DFT results

AlCTa₃ (Cmcm), dilute As impurity
functional: r2SCAN
dissolution energy of arsenic: -0.77 eV
ΔH_sol(As) at saturation: 0.27 eV
misfit volume of As: -1.3 Å^3

AsBiCa₃ (Pmmn)
functional: r2SCAN+rVV10
average volume per atom: 30.2 Å^3/atom

Ba₈Nb₄O₂₄Ti₃ (P3m1)
functional: HSE06
total magnetic moment per atom: 0.00 μB/atom

CsCuF₆Mn (C2/c)
functional: r2SCAN
average volume per atom: 15.6 Å^3/atom

CaPtSi₃(100) slab (I4mm)
functional: r2SCAN
remark: on (100), S next to Ca, H to Si
E_ads(dissociated H₂S, adjacent fragments, r2SCAN): -1.07 eV

Ga₂Mn (P1̄)
functional: r2SCAN
average volume per atom: 15.1 Å^3/atom

Y2ZrCo2 (Immm)
functional: r2SCAN
average volume per atom: 20.7 Å^3/atom

Ba₅I₂In₂ (Cmce)
functional: r2SCAN+rVV10
crystallographic density Dx: 4.94 g cm⁻³
ΔE vs. competing phases: -14 meV/atom
cohesion energy: 3.15 eV per atom

MnNiO₆Tb₂(111) slab (P2₁/c)
functional: r2SCAN+U
surface energy σ: 1.57 J/m^2

Al₂Co₅Mn (I4/mmm)
functional: r2SCAN
remark: 59% if the elements aren't told apart
Wulff area fraction of the main facet family: 37 %

CrCu₇La₈O₂₄ (Pm3̄m)
functional: r2SCAN+U
formation energy: -2.35 eV per atom

Ba₄Mo₃O₁₀ (I4/mmm)
functional: HSE06
crystallographic density Dx: 6.83 g cm⁻³
ΔE vs. competing phases: 10 meV/atom